Computed values

| formula | system | theory | remark | static isotropic electronic polarizability α_iso [Å3] |
|---|---|---|---|---|
| gaseous Rh(acac)(C2H4)2 | name: (acetylacetonato)bis(ethylene)rhodium | ωB97M-V without VV10//ωB97X-D3(BJ) | not checked against measurements | 23.3 |
| gaseous GaH(OMe)2 | name: hydridodimethoxogallium | ωB97M-V without VV10//ωB97X-D3(BJ) | not checked against measurements | 9.23 |
| gaseous TiHF2 | name: difluorohydridotitanium | ωB97M-V without VV10//ωB97X-D3(BJ) | not checked against measurements | 5.64 |
| gaseous Ir(Me-amd) | name: (N,N'-dimethylacetamidinato)iridium | ωB97M-V without VV10//ωB97X-D3(BJ) | not checked against measurements | 17.6 |
| gaseous ReO(NMe2) | name: (dimethylamido)oxorhenium | ωB97M-V without VV10//ωB97X-D3(BJ) | not checked against measurements | 13.2 |
| gaseous MgMe(OH) | name: hydroxo(methyl)magnesium | ωB97M-V without VV10//ωB97X-D3(BJ) | not checked against measurements | 6.42 |
| gaseous MnO2F | name: fluorodioxomanganese | ωB97M-V without VV10//ωB97X-D3(BJ) | not checked against measurements; a ground state's spin is unsure | 5.60 |